We ran r2SCAN+U+rVV10 on AlCrF5 in C2/c (remark: the magnetic order is undecided) and found that its largest atomic moment is 3.09 μB, its magnetisation is 0.57 T and its lead of parallel spins over the best other order is 0.0 meV per magnetic atom.